Calculated properties

| Formula | Symmetry | Case | Method | Remark | Specific residual resistivity (dilute limit) [μΩ cm per at.%] |
|---|---|---|---|---|---|
| W | Im-3m | interstitial Cl | PBEsol + defect scattering theory | spin-orbit coupling would change it | 15.2 |